First-principles data

Formula; Case; Functional; Remark; Result
COH on CsCl-type RuSi(110) terminated by both Ru and Si; -; rev-vdW-DF2; this method missed its lab check; E_f [CH4(g)/H2O(g)/H2(g) reference] 2.01 eV
Cl_i in a-Ga-Zn-O (Ga:Zn = 1:2); where at net charge -1 it sits as a chloride ion forming 2.34 Å, 2.39 Å and 2.55 Å Cl–Zn bonds, electron chemical potential at the CBM, referred to (1/2)Cl2; HISS; "a learned potential made the glass; not checked against measurements; one site in one model"; formation energy in charge state -1 -1.80 eV
CH2C adsorbed on Si-terminated ZrSi2(021) (axes c < a < b); -; r²SCAN+rVV10//rev-vdW-DF2; the same calculation in rev-vdW-DF2 missed its lab check; formation energy referenced to gas-phase CH4 and H2 2.50 eV
Co(cyclo[CCHCHCHCH]) adsorbed on Co/Si-terminated CoSi(100); -; RPBE//rev-vdW-DF2; the same calculation in rev-vdW-DF2 missed its lab check; formation energy (reference species: Co(s), CH4(g), H2(g)) 6.59 eV
Cl occupying the oxygen site in amorphous 1:3:6 In-Ga-Zn oxide; average over sites, Fermi energy at the conduction band bottom, with respect to ½Cl2 and ½O2; HSE06 hybrid DFT; "a learned potential made the glass; not checked against measurements; some of its traps are shallow in r2SCAN, and may ionise in a larger cell"; formation energy in charge state -1 2.53 eV
SiH3SiH2 adsorbed on Si-terminated C54-TiSi2(111) precovered with 4.4 CH3CH(CH3)O per nm²; 1.36 nm² cell; optB88-vdW//rev-vdW-DF2; "the same calculation in rev-vdW-DF2 missed its lab check on clean surfaces; the surface itself rearranges; the layer rearranges into a higher form than its reference, and a lower one may exist; an adsorbed state may be short-lived; the layer has a lower arrangement that the search missed; the search may have missed a lower arrangement of the layer"; "formation energy referenced to gas-phase SiH4 and H2 0.65 eV; change in adsorption energy relative to the clean surface (positive = weaker binding) 1.13 eV"
CNH adsorbed on TiN(100) exposing both N and Ti atoms; -; optB88-vdW//rev-vdW-DF2; the same calculation in rev-vdW-DF2 missed its lab check; E_f [CH4(g)/NH3(g)/H2(g) reference] 2.72 eV
an interstitial O2 molecule in amorphous InGaZnO4 of low density (5.24 g/cm³); at a site beside a void where it rests at charge 0 as a triplet O2 molecule, with O bonded to no metal, and O bonded to no metal, Fermi level at the conduction band minimum, against O2 gas; r2SCAN meta-GGA; "a learned potential made the glass; not checked against measurements, and a related check on crystals missed; without dispersion; one site in one model"; "formation energy in charge state 0 -0.17 eV; formation energy in charge state -1 0.17 eV; formation energy in charge state -2 -0.44 eV"
CCHCH2CCCH2CH2CHO adsorbed on Ru(0001); -; r²SCAN+rVV10//rev-vdW-DF2; the same calculation in rev-vdW-DF2 missed its lab check; E_f [CH4(g)/H2O(g)/H2(g) reference] 7.13 eV
CHCHC(CHC)CHCH/Co(0001); -; optB88-vdW//rev-vdW-DF2; the same calculation in rev-vdW-DF2 missed its lab check; formation energy referenced to gas-phase CH4 and H2 7.44 eV
Al adatom on fcc Al(331); without surface reconstruction; DFT (PBEsol); not checked against measurements; energy of formation relative to the bulk 0.26 eV
Mo/N-terminated β-Mo2N(001) with adsorbed Mo(HF)NF4; -; rev-vdW-DF2; "this method missed its lab check; some starts fell apart, so it may be short-lived"; E_f (vs. Mo(s), HF(g), NH3(g), H2(g)) -4.30 eV